initially bare amorphous InGaZnO4, then modified (added HCl: 7.7 per nm²), recoil ejection of GaCl from the surface, kick along the outward normal to the group GaCl as a whole with ligands that it shared with its neighbours, which has 3 Ga-O, 1 Ga-Cl and 1 Cl-Zn bonds to the surface and whose Ga lies 4.11 Å below the highest atom, 1.16 nm² cell at 0 K
functional: HSE06 on r²SCAN geometries
remark: not checked against measurements; a learned potential made the glass
E_removal (neutral GaCl to infinite separation, unrelaxed): 8.76 eV

a-HfO2, initially bare, after adding HCl at 7.5 nm⁻², recoil ejection of H2O from the surface, kick along the outward normal to the group H2O as a whole, which has no covalent bonds to the surface and whose O lies 0.14 Å below the highest atom, 1.19 nm² cell at 0 K
functional: RPBE on r²SCAN geometries
remark: not checked against measurements; a learned potential made the glass
E_removal (neutral H2O to infinite separation, unrelaxed): 0.42 eV

Si0.5Ge0.5(100)-(2×1), with one H on each dimer atom, recoil ejection of H from the surface, kick 25° from the outward normal at a random open azimuth to the H atom, which has 1 H-Ge bond to the surface and is outermost, 1.22 nm² cell at 0 K
functional: HSE06 on r²SCAN geometries
remark: not checked against measurements
energy to remove a neutral H atom to infinity without relaxation: 3.15 eV

H-Ge(100)(2×1) with one Ge-H bond on each dimer atom, recoil ejection of H from the surface, kick along the outward normal to the H atom, which has 1 H-Ge bond to the surface and is outermost, 1.28 nm² cell at 0 K
functional: HSE06 on r²SCAN geometries
remark: the same calculation in r2SCAN missed its lab check on differences between elements' cohesive energies
energy to remove a neutral H atom to infinity without relaxation: 3.14 eV

F/Al(110) at a coverage of 1.1 atoms/nm², recoil ejection of F from the surface, kick along the outward normal to the F atom, which has 1 F-Al bond to the surface and is outermost, 0.90 nm² cell at 0 K
functional: RPBE on r²SCAN geometries
remark: the same calculation in r2SCAN missed its lab check on differences between elements' cohesive energies
energy to remove a neutral F atom to infinity without relaxation: 5.24 eV

Cl/Mo(100) at a coverage of 2.5 atoms/nm², recoil ejection of Cl from the surface, kick along the outward normal to the Cl atom, which has 2 Cl-Mo bonds to the surface and is outermost, 0.79 nm² cell at 0 K
functional: RPBE on r²SCAN geometries
remark: the same calculation in r2SCAN missed its lab check on differences between elements' cohesive energies
energy to remove a neutral Cl atom to infinity without relaxation: 4.24 eV

GaN(0001), with OH on three in four of the top Ga atoms and H2O on the rest, recoil ejection of N from the surface, kick along the outward normal to the N atom, which has 4 N-Ga bonds to the surface and lies 2.95 Å below the highest atom, 1.05 nm² cell at 0 K
functional: PBEsol on r²SCAN geometries
remark: not checked against measurements
energy to remove a neutral N atom to infinity without relaxation: 9.21 eV

bare α-MoO3(010), recoil ejection of O from the surface, kick along the outward normal to the O atom, which has 2 O-Mo bonds to the surface and lies 1.95 Å below the highest atom, 1.29 nm² cell at 0 K
functional: PBEsol on r²SCAN geometries
remark: not checked against measurements
energy to remove a neutral O atom to infinity without relaxation: 7.84 eV